Calculated properties

Crystal  Symmetry  Method  Formation energy [eV/atom]
La2Rh2Li  P4/mbm, #127  GGA-PBEsol  -0.47